DFT results

Calculations on CsRb3Te2 (No. 115) with PBEsol+D3(BJ) yield an atomic volume of 49 Å³/atom.
With DFT-PBEsol, we obtain for As2AuBa2Li (No. 187) an electronic DOS in a window of about ±0.2 eV centered on the Fermi energy of 0.025 states/eV per atom.
With DFT-HSE06, we obtain for CaPbSe2 (No. 123) (with the lattice vectors of SrPbSe2) a calculated Eg (direct) of 1.333 eV.
With HISS, we obtain for NiAs-type ScTe (No. 194) (-1% isotropic strain within the (11-20) plane) a calculated band gap Eg of 0.0 eV.